Computed values

NiSi (Pnma), diffusion of interstitial P, at rest P takes a site of Si and pushes that atom out by RPBE on rescaled r2SCAN geometries (remark: not checked against measurements; the lowest interstitial has a host atom off its site, which may take a high barrier to reach; in the undisturbed crystal it would dissolve less, bind to vacancies much more strongly and perhaps move faster; reaching this path from the most stable site may cost more) => migration energy Em within the (001) plane excluding ZPE 1.63 eV, activation energy for migration in the (001) plane including r2SCAN zero-point energy 1.62 eV
4H-SiC, point defect Y_Si, on the quasi-cubic site of Si, net spin 1 μB at charge 0 and 0 μB at charge -1 by DD-r2SCAN (remark: from an extrapolated curve; such barriers missed their lab check, and real ones can be far lower) => classical hole capture barrier at charge -1 from the configuration coordinate diagram 0.20 eV
tetragonal HfO2 in P42/nmc with Ca at 3.12% of the cation sites, compensating O vacancies at 1.56% and non-compensating O vacancies at 3.12% of the O sites, stress-free, one quasi-random Hf31CaO61 cell by LDA (remark: not checked against measurements; the tetragonal cell is distorted, and is tetragonal only on average) => one third of the trace of the optical dielectric tensor 5.58
Pt at the coincidence interface of Ru(0001) with Ti-terminated TiN(111), one solute atom per 1.01 nm², matched at 16:13 surface cells, rotated by 13.9°, TiN strained by 0.3% and 0.3% by r2SCAN (remark: this method missed its lab check; an idealized interface, with no sites tried inside the TiN; the conductor would break within itself first) => Rice-Wang change in cleavage work per impurity atom (negative when embrittling), impurity left on the TiN side of the cleaved interface -0.45 eV, change in Griffith work of interfacial separation due to the solute, per unit area, solute on the TiN free surface after cleavage -0.07 J/m2
amorphous ternary oxide containing indium and zinc in a mole ratio of 2 to 1, O atom (bonded to 3 In and 1 Zn; 3.97 Å from the defect) at an O vacancy holding one H (charge -1; as H on metal; the missing O was bonded to 3 In; nearest metals In at 1.7 Å, In at 1.9 Å, In at 2.2 Å, In at 3.3 Å and In at 3.7 Å) by HSE06 on r2SCAN geometries (remark: such values missed their lab check; a learned potential made the glass; it may ionize in a larger cell; metals trap two of the electrons, and in HSE06 such forms are almost never as stable as charge +1; the sign means little, as η is near 1) => NQCC C_Q for ¹⁷O 3.72 MHz
the second transition state in the aqueous cleavage of the Si-N bond of SiF3-NHSiH3 (a cluster model of silicon nitride) by acid hydrolysis with H3O⁺, 2 further explicit waters, etchant at 1 mol/L, associative path; at this point: H transfer by B3LYP-D4/C-PCM => d(Si–N) for the bond to the leaving group 1.770 Å, abs(ν_imag) 867 cm^-1
ordered GeSe0.25S0.75 (P-1), point defect W_Ge, an ordered alloy, on the 2i site with 3 S neighbours at a mean 2.44 Å, with the pure elements as reservoirs by HSE06 (remark: a hybrid suits this metal reservoir poorly; not checked against measurements) => formation energy for EF in the middle of the band gap 1.71 eV, lowest-formation-energy charge state at midgap 0.00 e, formation energy in the +1 charge state with the Fermi level at the valence band maximum 0.91 eV, formation energy in the 0 charge state with the Fermi level at the valence band maximum 1.71 eV, formation energy in the -1 charge state with the Fermi level at the valence band maximum 2.79 eV, formation energy in the -2 charge state with the Fermi level at the valence band maximum 4.11 eV
MgZnSe2 (P-4m2), P on Mg's site, an ordered alloy by G₀W₀@r2SCAN + r2SCAN+rVV10 relaxation energies (remark: an unsure finite-size correction; a charge may not be stable; the host's gap may be too narrow; not converged with the cell's size; not checked against measurements) => (+3/+2) thermodynamic transition level above the valence band edge 0.82 eV
ordered GeSe0.75S0.25 (P-1), point defect Bi_S, an ordered alloy by HSE06 (remark: a further charge may be stable; not checked against measurements) => lowest stable defect charge state -1 e
θ-TaN (P-6m2), diffusion of the Ag_Ta-V_Ta complex, path: the lowest for long-range travel within one plane by RPBE (remark: not checked against measurements) => ΔP_min, lowest principal value of the transition-state elastic dipole tensor less the orientational average of the ground-state one (P > 0 for expansion) -4.8 eV, middle eigenvalue of ΔP = P_saddle − ⟨P_ground state⟩, with ⟨ ⟩ the average over orientations (positive for lattice expansion) -2.8 eV, max. principal value of the migration dipole tensor, transition state minus orientational average of the ground state (> 0 for expansion) 9.8 eV
melt-quenched amorphous InGaZnO4 (quench rate 3 K/ps), Ga atom (bonded to 4 O; 3.09 Å from the defect) at an O vacancy holding one H (charge -1; as H on metal; the missing O was bonded to 2 In and 1 Zn; nearest metals In at 1.8 Å, In at 1.9 Å, Zn at 2.2 Å, Ga at 3.3 Å and Zn at 3.5 Å) by r2SCAN (remark: such values missed their lab check; a learned potential made the glass; it may ionize in a larger cell; metals trap two of the electrons, and in HSE06 such forms are almost never as stable as charge +1) => ⁷¹Ga quadrupolar coupling constant C_Q 15.9 MHz, EFG asymmetry parameter η 0.67
ordered Mg0.5Zn0.5O (Pmc21), point defect Au_Mg, an ordered alloy by r2SCAN with HSE06 band edges (remark: spin-orbit coupling matters here, and is left out; less sure for a partly filled d or f shell; the host's gap may be too narrow; this method missed its lab check) => (+1/0) thermodynamic transition level above the valence band edge 1.28 eV, (+1/0) thermodynamic transition level below the conduction band edge 2.59 eV, (0/−1) thermodynamic transition level above the valence band edge 2.19 eV, (0/−1) thermodynamic transition level below the conduction band edge 1.68 eV
ScAl (Pm-3m), point defect Cu_Al by RPBE on r2SCAN geometries (remark: not checked against measurements) => solution energy of Cu relative to bulk Cu and bulk Al 0.26 eV
reaction Rh(EtCp)(chd)* → Rh(cyclo[CH2CHCHCHCHCH])(EtCp)* + H* on Rh(211) precovered with 11.2 H per nm², 1.78 nm² cell, chd: 1,3-cyclohexadiene by r2SCAN+rVV10//rev-vdW-DF2 (remark: the same calculation in rev-vdW-DF2 missed its lab check on clean surfaces' barriers; the barrier may be far too high, as the path may not begin at the reactant's lowest pose; only an estimate, as no saddle converged; the slab's lower magnetic state isn't used; it binds differently on the clean surface; further bonds break past the saddle) => ETS(covered) − ETS(clean), both relative to the gas phase 1.05 eV
bare amorphous Al2O3 surface, ligand transfer O* + COF2 → O-COF* + F*, which hands F to a top Al atom (originally bonded to 3 O), 1.11 nm² cell by ωB97M-V//r2SCAN+rVV10 (remark: not checked against measurements; a higher saddle may lie on the way; one patch of a glass that a learned potential made; the saddle covers only a later part of the step) => activation energy from the adsorbed state 0.36 eV, relative energy of the transition state, with the separated reactants as zero -1.06 eV
m-ZrO2, diffusion of interstitial Pd, path: the lowest for long-range travel within one plane, charge +2 by PBEsol (remark: not checked against measurements) => migration barrier 3.48 eV, activation volume for migration (positive when the barrier increases with pressure) 15.1 Å3, strain derivative of the migration barrier for biaxial strain in the (001) plane (tensile positive) 159 meV/%, change in migration barrier per unit tensile strain, uniaxial stress along [100] -51 meV/%